DFT results

Calculations on B substituted at the Ru position in non-crystalline Ru$_{80}$P$_{20}$ (mean over sites) with DFT-r2SCAN (remark: not checked against measurements; a learned potential made the glass; sites were chosen for an easy hop of the host's atom) yield an energy barrier for hopping into an adjacent Ru vacancy of 0.88 eV.
Calculations on Zr substituted at the Ru position in non-crystalline Ru$_{80}$P$_{20}$ (mean over sites) with DFT-r2SCAN (remark: not checked against measurements; a learned potential made the glass; other atoms move most in some hops; some hops end in hardly any well; only 2 sites gave a value; sites were chosen for an easy hop of the host's atom) yield an energy barrier for hopping into an adjacent Ru vacancy of 0.51 eV.